Simulation summary

DFT-r2SCAN run on LaCr2P2(101) surface in I4/mmm, 10.7 Å thick (remark: doubtful) finished: surface energy per unit area = 1.21 J/m²
EAM (force field) run on Co3Ag2Al in C2/m, (100) surface, 4.1 Å film finished: surface energy per unit area = 1.54 J/m²
DFT (LDA) run on Ag5Al2 in I4/mmm, (110) surface, 6.5 Å film (remark: doubtful: it includes the strain energy of another functional's geometry) finished: surface energy per unit area = 1.33 J/m²
PET-OMat-S (machine-learned potential) run on WFe5Al4(110) surface in P4/mmm, 8.1 Å thick finished: surface energy per unit area = 2.07 J/m²
DFT-HSE06 run on Co2NiAl in I-4m2, (100) surface, 9.1 Å film (remark: doubtful: it includes the strain energy of another functional's geometry) finished: surface energy per unit area = 1.75 J/m²
HISS run on CaRhSi(100) surface in P4/nmm, 8.2 Å thick (remark: doubtful: it includes the strain energy of another functional's geometry) finished: surface energy per unit area = 1.22 J/m²
DFT (LDA) run on Ti5Se4(101) surface in I4/m, 12.9 Å thick (remark: doubtful: it includes the strain energy of another functional's geometry) finished: surface energy per unit area = 1.69 J/m²
mBEEF run on CaMgLaAg in P4mm, (110) surface, 8.0 Å film (remark: doubtful: it includes the strain energy of another functional's geometry) finished: surface energy per unit area = 0.71 J/m²
r²SCAN+SOC run on CaLaIrCu in Amm2, (010) surface, 10.1 Å film (remark: doubtful: it includes the strain energy of another functional's geometry) finished: surface energy per unit area = 1.19 J/m²
rSCAN run on marcasite FeS2 in Pnnm, (100) surface, 11.0 Å film (remark: doubtful: it includes the strain energy of another functional's geometry) finished: surface energy per unit area = 2.06 J/m²
DFT-r2SCAN run on La2PAs in R-3m, (11-20) surface, 4.3 Å film finished: surface energy per unit area = 1.01 J/m²
DFT-HSE06 run on Si2CGe in Fmm2, (100) surface, 5.2 Å film (remark: doubtful: it includes the strain energy of another functional's geometry) finished: surface energy per unit area = 1.31 J/m²
DFT-HSE06 run on YO in R-3m, (11-20) surface, 10.7 Å film (remark: doubtful: it includes the strain energy of another functional's geometry) finished: surface energy per unit area = 0.94 J/m²
DFT-r2SCAN run on IrPt2 in P-3m1, (10-10) surface, 16.7 Å film finished: surface energy per unit area = 2.07 J/m²
DFT (LDA) run on Co4AgAl5(110) surface in P4/mmm, 8.0 Å thick (remark: doubtful: it includes the strain energy of another functional's geometry) finished: surface energy per unit area = 2.22 J/m²
WC run on V4Cr2Mn3(0001) surface in P-3m1, 14.9 Å thick (remark: doubtful: it includes the strain energy of another functional's geometry) finished: surface energy per unit area = 4.02 J/m²
DFT-r2SCAN run on Cs2HgF6(110) surface in Fm-3m, 9.6 Å thick finished: surface energy per unit area = 0.14 J/m²
DFT-r2SCAN run on MgZn2S2Se(100) surface in Imm2, 3.9 Å thick finished: surface energy per unit area = 0.42 J/m²
DFT-PBEsol run on AgAuCuSn in P3m1, (11-20) surface, 4.2 Å film finished: surface energy per unit area = 0.85 J/m²
DFT-r2SCAN run on Ru2CoNi(11-20) surface in R-3m, 5.2 Å thick (remark: doubtful) finished: surface energy per unit area = 2.66 J/m²
MACE-MPA-0 (machine-learned potential) run on HfZr2N(100) surface in Cmc21, 4.8 Å thick finished: surface energy per unit area = 1.94 J/m²
PBEsol+D3(BJ) run on Na5InO4 in Pmmn, (100) surface, 11.0 Å film (remark: doubtful: it includes the strain energy of another functional's geometry) finished: surface energy per unit area = 1.22 J/m²
DFT-r2SCAN run on UOS(100) surface in P4/nmm, 5.6 Å thick (remark: doubtful: the cell isn't fully relaxed) finished: surface energy per unit area = 0.97 J/m²
HSEsol run on Hf2MoRu(110) surface in P4/mmm, 9.1 Å thick (remark: doubtful: it includes the strain energy of another functional's geometry) finished: surface energy per unit area = 2.70 J/m²
MEAM (force field) run on VPt(101) surface in P4/mmm, 19.8 Å thick finished: surface energy per unit area = 2.34 J/m²
SCAN+rVV10 run on Pd2NiSb6(11-20) surface in P-31m, 13.2 Å thick (remark: doubtful: it includes the strain energy of another functional's geometry) finished: surface energy per unit area = 0.92 J/m²
SevenNet-0 (machine-learned potential) run on MoNi2 in Cmcm, (001) surface, 10.4 Å film finished: surface energy per unit area = 2.08 J/m²
DFT-r2SCAN run on Mn2Fe3Ni2(100) surface in C2/m, 14.8 Å thick (remark: not the ground state; doubtful: it includes the strain energy of another functional's geometry) finished: surface energy per unit area = 1.83 J/m²
DFT (LDA) run on HfO2 in P42/nmc, (101) surface, 8.8 Å film (remark: doubtful: it includes the strain energy of another functional's geometry) finished: surface energy per unit area = 1.60 J/m²
PET-OMAD-S (machine-learned potential) run on RbNa4I5(100) surface in C2/m, 13.4 Å thick finished: surface energy per unit area = 0.18 J/m²
PET-OMat-S (machine-learned potential) run on Ta5Ga3(100) surface in I4/mcm, 10.2 Å thick finished: surface energy per unit area = 2.56 J/m²
PET-MAD-S 1.6 (machine-learned potential) run on Cs3BAs2(110) surface in C2/c, 13.5 Å thick finished: surface energy per unit area = 0.20 J/m²